CsRb2Tl3Br6 (C2/m)
functional: r2SCAN+rVV10
average net Bader charge per Cs atom: 0.82 e
average net Bader charge per Rb atom: 0.84 e
average net Bader charge per Tl atom: 0.68 e
average net Bader charge per Br atom: -0.75 e